Calculated properties

Formula  Space group  System  Method  Result
BeP2  #92  -  HSE06+SOC  intrinsic thermopower at 900 K with a scattering rate proportional to the density of states -250 μV/K
Bi2OS2(001)/cubic ZnS(110) heterostructure  -  -  r2SCAN+rVV10 with HSE06 band edges  hole barrier from Bi2OS2 into ZnS 0.94 eV; electron barrier from ZnS into Bi2OS2 -1.80 eV
Mg2(PO4)(OH)  #62  at 300 K  r²SCAN  phonon frequency at which cumulative κ_lat reaches 50% of the total 86 cm⁻¹
AsSeS  P21  -  HSE06+SOC  Seebeck coefficient α at 900 K without doping 6 μV/K